r2SCAN predicts that NpAgKS3 [Cmcm] has an elastic constant (C44) of 6.9 GPa, an elastic constant (C55) of 29.1 GPa and an elastic constant (C66) of 14.3 GPa.
r2SCAN predicts that Mn6Ga29 [P-1] has an elastic constant (C24) of 1.0 GPa, an elastic constant (C25) of 1.6 GPa, an elastic constant (C26) of 1.3 GPa, an elastic constant (C34) of 2.4 GPa, an elastic constant (C35) of -0.3 GPa and an elastic constant (C36) of 2.1 GPa.
r2SCAN predicts that SnGaSbO6 [P-31c] has an elastic constant (C11) of 368 GPa, an elastic constant (C12) of 159 GPa, an elastic constant (C13) of 144 GPa, an elastic constant (C33) of 276 GPa, an elastic constant (C44) of 130 GPa and an elastic constant (C15) of 9.1 GPa.
r2SCAN predicts that SnPdSr2O6 [P21/c] has an elastic constant (C44) of 77.4 GPa, an elastic constant (C55) of 72.8 GPa, an elastic constant (C66) of 73.5 GPa, an elastic constant (C15) of -6.1 GPa, an elastic constant (C25) of -4.5 GPa and an elastic constant (C35) of 9.3 GPa.